DFT results

## ordered Ge0.5Sn0.5O2 (Cmmm), (010) slab, film thickness 13.1 Å
CHGNet 0.3.0+D3(BJ) (machine-learned potential) results
surface energy σ: 1.16 J m⁻²

## CoNiGeSi (Pmm2), (110) slab, film thickness 4.4 Å
r2SCAN results
surface energy σ: 1.13 J m⁻²

## Rb2S3 (Cmc21), (100) surface, 11.0 Å film
HSE06@PBE results
VBM depth below vacuum: 5.20 eV

## Ga2PN (C2/m)
PET-OMAD-S (machine-learned potential) results
formation energy from the elements: -0.21 eV atom⁻¹

## Hf3TiCN3 (P4mm)
PBE results
formation energy from the elements: -1.57 eV atom⁻¹

## SnSi5Ge6 (P3m1)
rSCAN results
calculated ε(lowest unoccupied) − ε(highest occupied): 0.000 eV

## CoNi2Si6 (cobalt nickel silicide) (I4/mmm), (100) slab, film thickness 5.7 Å
r2SCAN results
electron work function: 5.04 eV

## Mg2GeSiN4 (P2_1), S on the N site (S_{N}) (site 4 of 4), 1 in every 16 substituted
vdW-DF results
remark: doubtful: it includes the strain energy of another functional's geometry
ΔE_sub: 3.01 eV